DFT results

We ran LAK on MgO (P4_2/mnm) (uniaxial strain ∥ [001]: +2%, transverse dimensions constant) and found that its conduction-band effective mass is 0.37 m_e.

We ran PBE+D3(BJ) on SnCdO2 (P4mm) (at a pressure of 4 GPa) (remark: doubtful: the gap is so narrow that the bands may be inverted) and found that its conduction-band effective mass is 0.33 m_e.

When Al3As2Sb (P3m1) is calculated with PBE+D3 (remark: doubtful), the conduction-band effective mass is 0.34 m_e.

When CsLaSn2O6 (I-42m) is calculated with GGA-PBEsol, the conduction-band effective mass is 0.31 m_e.

When Cu2GaAlO4 (P-3m1) is calculated with RPBE, the conduction-band effective mass is 0.49 m_e.

When Ba2PbZr3O9 (P4/mmm) (at a pressure of 5 GPa) is calculated with GGA-PBEsol, the conduction-band effective mass is 0.56 m_e.

We ran GLLB-SC on ScCu2InO4 (C2/m) (uniaxial strain ∥ [001]: -0.75%) and found that its conduction-band effective mass is 0.52 m_e.

We ran GGA-PBE on Pb2ZrTiO6 (P4/mmm) (remark: doubtful) and found that its conduction-band effective mass is 0.79 m_e.